r2SCAN on HSE06 geometries gives C on O's site next to Ga on Hf's site in HfZrO4 in Pc (polar orthorhombic phase, Hf and Zr in alternate (001) planes, charge 0, spin 1/2, on the O site with 2 Hf and 1 Zr at a mean 2.11 Å, about C1 symmetry, nucleus: Zr with 7 O at 2.08 to 2.24 Å, 3.1 Å from the atom with the most spin) (remark: this charge is never the stable one; the isotropic part lacks core polarization; in a test radical the isotropic part was over 25% off the all-electron value) a ⁹¹Zr anisotropic hyperfine coupling constant b (A∥ = a + 2b) of -1.64 MHz.
r2SCAN on HSE06 geometries predicts that Ge on Zr's site next to Sc on Zr's site in monoclinic ZrO2 in P21/c (charge 0, spin 1/2, about C1 symmetry, nucleus: Zr with 7 O at 2.08 to 2.22 Å, 3.17 Å from the atom with the most spin) (remark: a lower, rearranged state exists; the isotropic part lacks core polarization; in a test radical the isotropic part was over 25% off the all-electron value) has a ⁹¹Zr anisotropic hyperfine coupling constant b (A∥ = a + 2b) of 0.27 MHz.